Compound & System & Method & Remark & Result \\
\hline
amorphous In-Ga-Zn-O (In:Ga:Zn = 1:3:6) & O atom (neighbours Zn at 1.94 Å (which has 4 O), Zn at 1.97 Å (4 O), In at 2.04 Å (4 O); 2.31 Å from the defect) at interstitial H (charge 0; as H on metal; nearest metals Zn at 1.7 Å, In at 2.3 Å, Zn at 2.5 Å, Ga at 2.6 Å and Ga at 3.2 Å) & r²SCAN & a learned potential made the glass; the structure isn't a minimum in HSE06; this form is never the stable one in HSE06 & A_iso(¹⁷O) -50.0 MHz; smallest-magnitude principal value of the ¹⁷O hyperfine tensor -8.0 MHz; principal ¹⁷O hyperfine coupling constant of intermediate magnitude -9.0 MHz; ¹⁷O hyperfine tensor eigenvalue of greatest magnitude -131 MHz \\
stepped Si(001)-2x1:Cl surface, SB steps, rebonded edge structure & reaction SiH4(g) + Cl* → SiH3* + HCl(g) (exchange with a surface group; the two bonds swap partners) at a surface Si atom that is rebonded to a step, 4.73 nm² supercell & transition-state theory on HSE06-D3(BJ)//r2SCAN+rVV10 & not checked against measurements & log10 of the reaction rate per free site in s⁻¹ from the gas at 1 Torr and 400 °C -8.0; log10 of the reaction rate per free site in s⁻¹ from the gas at 1 Torr and 600 °C -5.3; log10 of the reaction rate per free site in s⁻¹ from the gas at 1 Torr and 800 °C -3.6; log10 of the reaction rate per free site in s⁻¹ from the gas at 1 Torr and 1000 °C -2.3; common logarithm of the rate constant in s⁻¹ for the adsorbed reactant to cross the barrier at 400 °C -0.8; common logarithm of the rate constant in s⁻¹ for the adsorbed reactant to cross the barrier at 600 °C 2.2 \\
beta-SiC & silver substituting for carbon & r2SCAN with HSE06 band edges & an unsure finite-size correction; such peaks were too low in GaN & PL band maximum ħω_max for radiative capture of a VBM hole in charge state +2 0.76 eV \\
monoclinic HfO2 & interstitial nitrogen atom, charge -1, on the O site with 3 Hf at 2.04 to 2.14 Å, atom: Hf with 1 N at 2.09 Å and 7 O at 2.10 to 2.30 Å, 2.1 Å from the defect & HSE06 ΔSCF on r2SCAN geometries & such values missed their lab check, which had only other elements; the frozen core may make Hf's shifts 10 to 20% too large & Hf 4f BE shift vs. pristine crystal -0.56 eV \\